When the reaction O-BCl(OH)* + H2O → O-B(OH)2* + HCl (co-reactant's ligand exchange; following O-H* + BCl3 → O-BCl2* + HCl and then O-BCl2* + H2O → O-BCl(OH)* + HCl; the grafted B is bonded to one O of the surface) on α-cristobalite SiO2(101) with 4.9 single silanols per nm² (1.63 nm² cell) is calculated with transition-state theory on RPBE//r²SCAN+rVV10 (remark: r2SCAN+rVV10 missed its lab check on barriers), the log10 of the rate of crossing the barrier in s⁻¹ (from the gas at 1 Torr, per free site, 100 °C) is -1.1, the log10 of the rate of crossing the barrier in s⁻¹ (from the gas at 1 Torr, per free site, 200 °C) is -0.6, the log10 of the rate of crossing the barrier in s⁻¹ (from the gas at 1 Torr, per free site, 300 °C) is -0.3, the log10 of the rate of crossing the barrier in s⁻¹ (from the gas at 1 Torr, per free site, 400 °C) is 0.0, the log10 of the rate constant of crossing the barrier in s⁻¹ (from the adsorbed state, 100 °C) is 5.7 and the log10 of the rate constant of crossing the barrier in s⁻¹ (from the adsorbed state, 200 °C) is 7.1. When the reaction SiH3(g) + H* → SiH4(g) (abstraction by a radical) at a surface C atom on H-terminated diamond(001)-(2×1) (in-plane supercell area 1.01 nm²) is calculated with transition-state theory on RPBE//r²SCAN+rVV10 (remark: r2SCAN+rVV10 missed its lab check on barriers), the log10 of the rate of crossing the barrier in s⁻¹ (from the gas at 1 Torr, per free site, 700 °C) is -0.2, the log10 of the rate of crossing the barrier in s⁻¹ (from the gas at 1 Torr, per free site, 900 °C) is 0.6 and the log10 of the rate of crossing the barrier in s⁻¹ (from the gas at 1 Torr, per free site, 1100 °C) is 1.2. When the reaction N-Zr(NH2)(NMe2)2* + NH3 → N-Zr(NH2)2(NMe2)* + HNMe2 (co-reactant's ligand exchange; following N-H* + Zr(NMe2)4 → N-Zr(NMe2)3* + HNMe2 and then N-Zr(NMe2)3* + NH3 → N-Zr(NH2)(NMe2)2* + HNMe2; the grafted Zr is bonded to one NH and one NH2 of the surface) on (0001)-oriented beta-Si₃N₄ with surface concentrations of 6.0 NH₂/nm2 and 6.0 NH/nm2 (A_cell = 1.50 nm²) is calculated with transition-state theory on HSE06-D3(BJ)//r²SCAN+rVV10 with a ωB97M-V cluster correction (remark: r2SCAN+rVV10 missed its lab check on barriers), the log10 of the rate of crossing the barrier in s⁻¹ (from the gas at 1 Torr, per free site, 100 °C) is -2.3, the log10 of the rate of crossing the barrier in s⁻¹ (from the gas at 1 Torr, per free site, 200 °C) is -1.3, the log10 of the rate of crossing the barrier in s⁻¹ (from the gas at 1 Torr, per free site, 300 °C) is -0.7, the log10 of the rate of crossing the barrier in s⁻¹ (from the gas at 1 Torr, per free site, 400 °C) is -0.2, the log10 of the rate constant of crossing the barrier in s⁻¹ (from the adsorbed state, 100 °C) is 2.1 and the log10 of the rate constant of crossing the barrier in s⁻¹ (from the adsorbed state, 200 °C) is 4.4. We ran transition-state theory on HSE06-D3(BJ)//r²SCAN+rVV10 with a ωB97M-V cluster correction on the reaction SiF4(g) → SiF3* + F* (dissociative adsorption) at two bonded surface atoms (bare Ge and bare Ge) on otherwise H-covered Ge(110) (1.36 nm² cell) (remark: r2SCAN+rVV10 missed its lab check on barriers; a higher saddle may lie on the way) and found that its log10 of the rate of crossing the barrier in s⁻¹ (from the gas at 1 Torr, per free site, 300 °C) is -3.2, its log10 of the rate of crossing the barrier in s⁻¹ (from the gas at 1 Torr, per free site, 400 °C) is -2.4, its log10 of the rate of crossing the barrier in s⁻¹ (from the gas at 1 Torr, per free site, 500 °C) is -1.9, its log10 of the rate constant of crossing the barrier in s⁻¹ (from the adsorbed state, 300 °C) is 4.6, its log10 of the rate constant of crossing the barrier in s⁻¹ (from the adsorbed state, 400 °C) is 5.6 and its log10 of the rate constant of crossing the barrier in s⁻¹ (from the adsorbed state, 500 °C) is 6.4. When the reaction H2O(g) → OH* + H* (dissociative adsorption; OH goes to the Ga atom and H to the As atom) at a threefold atom at the trench's edge and the dimer atom that it bears (bare Ga and bare As) on clean GaAs(001) beta2(2x4) (in-plane supercell area 2.55 nm²) is calculated with transition-state theory on r²SCAN+rVV10 (remark: this method missed its lab check on barriers), the log10 of the rate of crossing the barrier in s⁻¹ (from the gas at 1 Torr, per free site, 400 °C) is 0.1, the log10 of the rate of crossing the barrier in s⁻¹ (from the gas at 1 Torr, per free site, 550 °C) is 0.6, the log10 of the rate of crossing the barrier in s⁻¹ (from the gas at 1 Torr, per free site, 700 °C) is 1.0, the log10 of the rate constant of crossing the barrier in s⁻¹ (from the adsorbed state, 400 °C) is 4.4, the log10 of the rate constant of crossing the barrier in s⁻¹ (from the adsorbed state, 550 °C) is 5.9 and the log10 of the rate constant of crossing the barrier in s⁻¹ (from the adsorbed state, 700 °C) is 7.0. When the etch step *Ge + *OH + HCl(g) → *Ge-Cl + H2O(g) (HCl turning OH into H2O; once the site has reacted with 1 HCl) on clean (110) face of GeO₂ in the tetragonal rutile structure (A_cell = 1.07 nm²) is calculated with transition-state theory on HSE06-D3(BJ)//r²SCAN+rVV10 (remark: not checked against measurements; sensitive to the slab's thickness; the products lie above the transition state), the log10 of the rate of crossing the barrier in s⁻¹ (from the gas at 1 Torr, per free site, 600 °C) is 4.6, the log10 of the rate constant of crossing the barrier in s⁻¹ (from the adsorbed state, 25 °C) is 10.9, the log10 of the rate constant of crossing the barrier in s⁻¹ (from the adsorbed state, 250 °C) is 11.4 and the log10 of the rate constant of crossing the barrier in s⁻¹ (from the adsorbed state, 600 °C) is 11.6. We ran transition-state theory on HSE06-D3(BJ)//r²SCAN+rVV10 with a ωB97M-V cluster correction on the etch step (*Si)2GeCl2 + HCl(g) → (*Si)GeCl3 + *SiH (HCl breaking the Ge-Si back bond; once the site has reacted with 1 HCl) on Cl-covered Si₀.₅Ge₀.₅(100) surface (2×1, 1 Cl on each dimer atom) (Ge site with initial bond lengths Ge-Cl 2.17, 2.19 Å and Ge-Si 2.41, 2.43 Å, breaking the 2.43 Å bond, 1.22 nm² cell) (remark: r2SCAN+rVV10 missed its lab check on barriers; includes the strain of a crowded layer; one random arrangement of the alloy) and found that its log10 of the rate of crossing the barrier in s⁻¹ (from the gas at 1 Torr, per free site, 25 °C) is -31.0, its log10 of the rate of crossing the barrier in s⁻¹ (from the gas at 1 Torr, per free site, 250 °C) is -16.5, its log10 of the rate of crossing the barrier in s⁻¹ (from the gas at 1 Torr, per free site, 600 °C) is -8.7, its log10 of the rate constant of crossing the barrier in s⁻¹ (from the adsorbed state, 25 °C) is -25.1 and its log10 of the rate constant of crossing the barrier in s⁻¹ (from the adsorbed state, 250 °C) is -9.5. When the ligand transfer Cl* + HCOOH → HCOO* + HCl, which hands HCOO to a top Ga atom (originally bonded to 3 N and 2 Cl) on Cl-covered GaN(0001) having three Cl atoms for each four uppermost Ga (1.05 nm² slab cell) is calculated with transition-state theory on HSE06-D3(BJ)//r²SCAN+rVV10 (remark: r2SCAN+rVV10 missed its lab check on barriers; a higher saddle may lie on the way; the polar slab has an unscreened field), the log10 of the rate of crossing the barrier in s⁻¹ (from the gas at 1 Torr, per free site, 150 °C) is -6.2, the log10 of the rate of crossing the barrier in s⁻¹ (from the gas at 1 Torr, per free site, 250 °C) is -5.0, the log10 of the rate of crossing the barrier in s⁻¹ (from the gas at 1 Torr, per free site, 350 °C) is -4.2, the log10 of the rate constant of crossing the barrier in s⁻¹ (from the adsorbed state, 150 °C) is -1.2, the log10 of the rate constant of crossing the barrier in s⁻¹ (from the adsorbed state, 250 °C) is 1.6 and the log10 of the rate constant of crossing the barrier in s⁻¹ (from the adsorbed state, 350 °C) is 3.4. We ran transition-state theory on RPBE//r²SCAN+rVV10 on the etch step (*N)(*O)2SiF + HCl(g) → (*N)(*O)SiClF + *OH (HCl breaking the Si-O back bond) on NH₂/OH/NH-terminated a-Si₂N₂O (1.7, 3.4 and 3.4 groups/nm², respectively) (reacting Si with initial Si–F 1.59 Å, Si–O 1.62 and 1.62 Å and Si–N 1.70 Å, 1.62 Å bond cleaved, 1.18 nm² supercell) (remark: r2SCAN+rVV10 missed its lab check on barriers; its edge-sharing tetrahedra may be unusually reactive; one patch of a glass that a learned potential made; one site of one small amorphous model; the surface is metastable, as it has a lower form) and found that its log10 of the rate of crossing the barrier in s⁻¹ (from the gas at 1 Torr, per free site, 25 °C) is -20.5, its log10 of the rate of crossing the barrier in s⁻¹ (from the gas at 1 Torr, per free site, 250 °C) is -10.8 and its log10 of the rate of crossing the barrier in s⁻¹ (from the gas at 1 Torr, per free site, 600 °C) is -5.6. We ran transition-state theory on HSE06-D3(BJ)//r²SCAN+rVV10 on the reaction Si3H8(g) → Si3H7* + H* (dissociative adsorption; Si3H7 goes to the Si rest atom and H to the Si adatom) at an adatom and the nearest rest atom (bare Si and bare Si) on clean Si(111)-2×2 adatom surface (in-plane supercell area 1.54 nm²) (remark: r2SCAN+rVV10 missed its lab check on barriers; a lower path may exist) and found that its log10 of the rate of crossing the barrier in s⁻¹ (from the gas at 1 Torr, per free site, 400 °C) is 1.3, its log10 of the rate of crossing the barrier in s⁻¹ (from the gas at 1 Torr, per free site, 600 °C) is 1.2, its log10 of the rate of crossing the barrier in s⁻¹ (from the gas at 1 Torr, per free site, 800 °C) is 1.2, its log10 of the rate of crossing the barrier in s⁻¹ (from the gas at 1 Torr, per free site, 1000 °C) is 1.2, its log10 of the rate constant of crossing the barrier in s⁻¹ (from the adsorbed state, 400 °C) is 7.5 and its log10 of the rate constant of crossing the barrier in s⁻¹ (from the adsorbed state, 600 °C) is 8.5. When the reaction H2 → H* + H* (dissociative adsorption) on bare InAs(110) surface (in-plane supercell area 1.57 nm²) is calculated with transition-state theory on r²SCAN+rVV10 (remark: this method missed its lab check on barriers), the log10 of the rate of crossing the barrier in s⁻¹ (from the gas at 1 Torr, per free site, 100 °C) is -14.4, the log10 of the rate of crossing the barrier in s⁻¹ (from the gas at 1 Torr, per free site, 200 °C) is -10.5, the log10 of the rate of crossing the barrier in s⁻¹ (from the gas at 1 Torr, per free site, 300 °C) is -7.9 and the log10 of the rate of crossing the barrier in s⁻¹ (from the gas at 1 Torr, per free site, 400 °C) is -6.1. When the reaction O-SiH2(NHtBu)* + H2O → O-SiH2(OH)* + tBuNH2 (co-reactant's ligand exchange; following O-H* + SiH2(NHtBu)2 → O-SiH2(NHtBu)* + tBuNH2; the grafted Si is bonded to one O of the surface) on hydroxylated α-Al₂O₃(0001) surface bearing 15.3 bridging OH per nm² (A_cell = 1.37 nm²) is calculated with transition-state theory on rev-vdW-DF2//r²SCAN+rVV10 (remark: r2SCAN+rVV10 missed its lab check on barriers), the log10 of the rate of crossing the barrier in s⁻¹ (from the gas at 1 Torr, per free site, 100 °C) is -4.0, the log10 of the rate of crossing the barrier in s⁻¹ (from the gas at 1 Torr, per free site, 200 °C) is -2.8, the log10 of the rate of crossing the barrier in s⁻¹ (from the gas at 1 Torr, per free site, 300 °C) is -2.1, the log10 of the rate of crossing the barrier in s⁻¹ (from the gas at 1 Torr, per free site, 400 °C) is -1.5, the log10 of the rate constant of crossing the barrier in s⁻¹ (from the adsorbed state, 100 °C) is -1.2 and the log10 of the rate constant of crossing the barrier in s⁻¹ (from the adsorbed state, 200 °C) is 1.5. We ran transition-state theory on rev-vdW-DF2//r²SCAN+rVV10 on the ligand transfer F* + Al(CH3)3 → CH3* + AlF(CH3)2, which hands CH3 to a top La atom (originally bonded to 9 F; already with 2 CH3 in place of as many F) on LaF₃(0001) facet (1.33 nm² slab cell) (remark: r2SCAN+rVV10 missed its lab check on barriers; a higher saddle may lie on the way; the barrier may be largely the molecule's release from another site; the products lie above the transition state) and found that its log10 of the rate of crossing the barrier in s⁻¹ (from the gas at 1 Torr, per free site, 250 °C) is -6.1, its log10 of the rate of crossing the barrier in s⁻¹ (from the gas at 1 Torr, per free site, 350 °C) is -5.3, its log10 of the rate constant of crossing the barrier in s⁻¹ (from the adsorbed state, 150 °C) is -8.1, its log10 of the rate constant of crossing the barrier in s⁻¹ (from the adsorbed state, 250 °C) is -4.2 and its log10 of the rate constant of crossing the barrier in s⁻¹ (from the adsorbed state, 350 °C) is -1.6. We ran transition-state theory on RPBE//r²SCAN+rVV10 on the reaction SnCl4(g) + H* → SnCl3* + HCl(g) (exchange with a surface group; the two bonds swap partners) at a surface Sn atom next to Ge on H-covered Ge(001)-2×1 (2.56 nm² cell) (remark: not checked against measurements) and found that its log10 of the rate of crossing the barrier in s⁻¹ (from the gas at 1 Torr, per free site, 300 °C) is -10.7, its log10 of the rate of crossing the barrier in s⁻¹ (from the gas at 1 Torr, per free site, 400 °C) is -8.8 and its log10 of the rate of crossing the barrier in s⁻¹ (from the gas at 1 Torr, per free site, 500 °C) is -7.3. When the reaction O-SnMe3* + H2O → O-SnMe2(OH)* + CH4 (co-reactant's ligand exchange; following O-H* + SnMe4 → O-SnMe3* + CH4; the grafted Sn is bonded to one O of the surface) on hydroxylated β-Ga2O3(010), with 5.8 terminal OH and 5.8 bridging OH per nm² (1.37 nm² cell) is calculated with transition-state theory on r²SCAN+rVV10 (remark: this method missed its lab check on barriers), the log10 of the rate of crossing the barrier in s⁻¹ (from the gas at 1 Torr, per free site, 200 °C) is -2.7, the log10 of the rate of crossing the barrier in s⁻¹ (from the gas at 1 Torr, per free site, 300 °C) is -2.1, the log10 of the rate of crossing the barrier in s⁻¹ (from the gas at 1 Torr, per free site, 400 °C) is -1.6, the log10 of the rate constant of crossing the barrier in s⁻¹ (from the adsorbed state, 100 °C) is -4.5, the log10 of the rate constant of crossing the barrier in s⁻¹ (from the adsorbed state, 200 °C) is -1.0 and the log10 of the rate constant of crossing the barrier in s⁻¹ (from the adsorbed state, 300 °C) is 1.3. We ran transition-state theory on rev-vdW-DF2//r²SCAN+rVV10 on the reaction H2O(g) → OH* + H* (dissociative adsorption) at the two atoms of one dimer (bare Si and bare Si) on otherwise H-covered 3C-SiC(001)-2×1 (1.52 nm² cell) (remark: r2SCAN+rVV10 missed its lab check on barriers) and found that its log10 of the rate of crossing the barrier in s⁻¹ (from the gas at 1 Torr, per free site, 1350 °C) is 4.8, its log10 of the rate of crossing the barrier in s⁻¹ (from the gas at 1 Torr, per free site, 1600 °C) is 4.5, its log10 of the rate constant of crossing the barrier in s⁻¹ (from the adsorbed state, 1100 °C) is 12.3, its log10 of the rate constant of crossing the barrier in s⁻¹ (from the adsorbed state, 1350 °C) is 12.5 and its log10 of the rate constant of crossing the barrier in s⁻¹ (from the adsorbed state, 1600 °C) is 12.6.